{"formula": "baddeleyite-type HfO2", "case": "point defect Co_i, charge +3, spin 1, about Ci symmetry, nucleus: Hf with 7 O at 2.03 to 2.24 Å, 3.0 Å from the atom with the most spin, mean of 2 alike", "xc": "PBEsol on HSE06 geometries", "remark": "hardly checked against measurements for such a metal; another electronic state than HSE06's; the isotropic part lacks core polarization", "Hf-177 isotropic HFCC [MHz]": 8.20, "b(¹⁷⁷Hf) in A∥ = a + 2b [MHz]": 1.02}